{"formula": "(11-20)-oriented BaCa2Br6 surface", "sg": "P-31m, No. 162", "case": "3.7 Å film", "xc": "HSE06", "computed smallest valence-to-conduction band gap at the same k-point [eV]": 5.224}